BaLaPd<sub>4</sub>Sn<sub>2</sub>(10-10) slab (#187), top layer BaPd<sub>2</sub>, then LaPd<sub>2</sub> and, on the other side, top layer 2 Sn, then LaPd<sub>2</sub>
functional: DFT-r2SCAN
average surface energy of the two slab faces: 1.05 J m-2
average isotropic surface stress (positive = tensile): 0.5 N/m

TiTaN<sub>2</sub>(001) slab (#123), top layer TiN, then TaN and, on the other side, top layer TaN, then TiN
functional: DFT-r2SCAN
average surface energy of the two slab faces: 1.48 J m-2
average isotropic surface stress (positive = tensile): 5.9 N/m

L21 YAg<sub>2</sub>In(100) slab, top layer 2 Ag, then YIn and, on the other side, top layer YIn, then 2 Ag
functional: DFT-r2SCAN
average surface energy of the two slab faces: 1.21 J m-2
average isotropic surface stress (positive = tensile): 1.8 N/m

Sc2Co3Ir (R-3m), (10-11) surface, ending in Co over Sc and, on the other side, ending in Sc over Co2Ir
functional: DFT-r2SCAN
average surface energy of the two slab faces: 2.13 J m-2
average isotropic surface stress (positive = tensile): 3.2 N/m

ordered BeGeAs<sub>0.5</sub>P<sub>1.5</sub>(11-1) slab (#5), top layer As, then BeGe and, on the other side, top layer GeP, then BeP
functional: DFT-r2SCAN
average surface energy of the two slab faces: 1.06 J m-2
depth of empty surface states below the conduction band minimum: 0.47 eV
average isotropic surface stress (positive = tensile): 0.6 N/m

Ti<sub>3</sub>CrC<sub>2</sub>As<sub>2</sub>(0001) slab (#156), top layer As, then Ti and, on the other side, top layer Cr, then C
functional: DFT-r2SCAN
average surface energy of the two slab faces: 1.71 J m-2
average isotropic surface stress (positive = tensile): 2.2 N/m

BaAu<sub>2</sub>O<sub>4</sub>(001) slab (#88), top layer half a plane of O, then Ba and, on the other side, top layer half a plane of O, then 2 Au
functional: DFT-r2SCAN
average surface energy of the two slab faces: 1.64 J m-2
average isotropic surface stress (positive = tensile): -1.0 N/m

Sr2RhO4 (I4/mmm), (101) surface, ending in half a plane of O over RhO and, on the other side, ending in half a plane of O over Sr
functional: DFT-r2SCAN
average surface energy of the two slab faces: 1.32 J m-2
average isotropic surface stress (positive = tensile): 0.1 N/m

V<sub>5</sub>SiC<sub>2</sub>(101) slab (#140), top layer V, then V and C and, on the other side, top layer V, then C
functional: DFT-r2SCAN
average surface energy of the two slab faces: 3.21 J m-2
average isotropic surface stress (positive = tensile): 2.0 N/m

LaRu<sub>2</sub>Al<sub>2</sub>B(100) slab (#123), top layer LaRuB, then RuAl<sub>2</sub> and, on the other side, top layer RuAl<sub>2</sub>, then LaRuB
functional: DFT-r2SCAN
average surface energy of the two slab faces: 2.02 J m-2
average isotropic surface stress (positive = tensile): 2.2 N/m

SrNi2As2 (I4/mmm), (001) surface, ending in Sr over As and, on the other side, ending in As over 2 Ni
functional: DFT-r2SCAN
average surface energy of the two slab faces: 0.86 J m-2
average isotropic surface stress (positive = tensile): 0.4 N/m

ScIr<sub>3</sub>B<sub>4</sub>(0001) slab (#176), top layer B, then ScIr<sub>3</sub>B<sub>3</sub> and, on the other side, top layer ScIr<sub>3</sub>B<sub>3</sub>, then B
functional: DFT-r2SCAN
average surface energy of the two slab faces: 2.50 J m-2
average isotropic surface stress (positive = tensile): 3.0 N/m

Fe<sub>2</sub>CuGe<sub>2</sub>(001) slab (#51), top layer 2 Cu, then Fe and, on the other side, top layer Fe, then Ge
functional: DFT-r2SCAN
average surface energy of the two slab faces: 1.62 J m-2
average isotropic surface stress (positive = tensile): 0.0 N/m

Sr<sub>6</sub>Mg<sub>23</sub>(100) slab (#225), top layer half a plane of Mg, then 4 Mg and Sr and, on the other side, top layer half a plane of Mg, then Sr<sub>4</sub>Mg<sub>3</sub>
functional: DFT-r2SCAN
average surface energy of the two slab faces: 0.73 J m-2
average isotropic surface stress (positive = tensile): 0.2 N/m

CdZn<sub>2</sub>Se<sub>3</sub>(101) slab (#9), top layer Se, then CdZn<sub>2</sub>Se
functional: r2SCAN+rVV10
average surface energy of the two slab faces: 0.52 J m-2
average isotropic surface stress (positive = tensile): 0.3 N/m

Ca<sub>5</sub>Ga<sub>3</sub>(001) slab (#140), top layer Ga, then 2 Ca and, on the other side, top layer 2 Ca, then CaGa<sub>2</sub>
functional: DFT-r2SCAN
average surface energy of the two slab faces: 0.69 J m-2
average isotropic surface stress (positive = tensile): -0.8 N/m